1. Pd4TeSe7 (#146): LDA D(E) averaged from about 0.4 eV below to about 0.4 eV above E_F 0.557 states/eV per atom, ΔE_mix vs. Pa-3 PdTe2 and Pa-3 PdSe2 8.695 meV/atom
2. CsPbBr2Cl (#123): LDA (VWN) (remark: doubtful: it includes the strain energy of another functional's geometry) ΔE_mix vs. Pm-3m CsPbBr3 and Pm-3m CsPbCl3 0.949 meV/atom
3. (10-10) PbSn2SSe2 surface (#164), slab thickness = 7.3 Å: HSE06 calculated band gap E_g 0.92 eV
4. Ti2GeSi3 (#5), Ga at the Ge position (GaGe), 1/6 substitution: r2SCAN D(E) averaged from about 0.4 eV below to about 0.4 eV above E_F 0.357 states/eV per atom
5. NbSe2 (P63/mmc), sheet, 1 layer: PET-OMat-S (machine-learned potential) (remark: doubtful: it includes the strain energy of another functional's geometry) enthalpy of formation -0.84 eV atom⁻¹
6. KInTe2 (#140), neutral Te vacancy (VTe), 32 atoms per supercell: PBE+D4 calculated widest band gap in the vicinity of the Fermi level 0.820 eV, calculated energy gap between occupied and unoccupied states 0.820 eV
7. nickel cobalt sulfide (#141), Mg at the Co position (MgCo), 1/8 substitution: RPBE (remark: doubtful: it includes the strain energy of another functional's geometry) substitutional energy -0.11 eV
8. MoReS3Se (#156), neutral antisite S on the Se sublattice (SSe), 24 atoms per supercell: PBE+D3(BJ) (remark: doubtful: the cells may differ in a second way, such as a distortion that only some of them made, so their differences needn't come from the stated change) D(E) averaged from about 0.4 eV below to about 0.4 eV above E_F 0.248 states/eV per atom
9. GaAl3PSb3 (Cm), (010) surface, 10.6 Å film: PW91 calculated smallest direct gap 0.888 eV
10. Pb3Sn2S3Se2 (#8): PBEsol unit cell dimension a 7.248 Å, b 4.185 Å, c-axis lattice parameter 17.26 Å
11. WMoS2Se2 (#156), neutral Se vacancy (VSe) (site 4 of 4), 36 atoms per supercell, pure elements as reference: PET-OMat-S (machine-learned potential) (remark: doubtful: it includes the strain energy of another functional's geometry) E_form 2.39 eV
12. (11-20) RuCo3Ni2 surface (#156), slab thickness = 3.8 Å: PBEsol vacuum work function 4.53 eV